Calculated properties

compound, space group, case, theory, remark, relative enthalpy (rocksalt structure taken as zero) [meV atom⁻¹]
rhombohedral germanium monoselenide, -, at 2 GPa, r²SCAN, -, -21.28
LiF, F-43m, at 6 GPa, LDA, doubtful: it includes the strain energy of another functional's geometry, 122.2